{"formula": "adsorbate-free Ta(110)", "case": "N atom (in C6H18HfN3; bonded to 2 C and Hf, and to Ta of the surface; one of 2 alike) of the adsorbed product of the step Hf(NMe2)4 → Hf(NMe2)3* + NMe2*, adsorbed at a surface density of 0.81 × 10¹⁴ per cm²", "xc": "r2SCAN on r2SCAN+rVV10 geometries", "remark": "the product may have lower forms", "Bader charge on N in the ground state [e]": -1.32, "Bader charge on N in the core-hole state, including the charge of the hole [e]": -1.23, "gain in QTAIM electron population of the adsorbate due to the core hole (exaggerates the charge transfer)": 0.68}
{"formula": "C-type yttria", "case": "Ge–N defect pair (Ge_Y–N_O), charge -2, on the Y site with 6 O at 2.28 Å, atom: N with 1 Ge at 1.86 Å and 3 Y at 2.28 to 2.36 Å, part of the defect", "xc": "r²SCAN", "ground-state Bader charge of N [e]": -1.81}